Compound	Symmetry	System	Functional	Remark	DOS within ~0.2 eV of EF [states/eV per atom]
Ge2Ga2Te5	No. 164	+2.4% (0001) biaxial strain	rVV10	doubtful: the k-mesh, or the interpolation on it, may be too coarse	0.471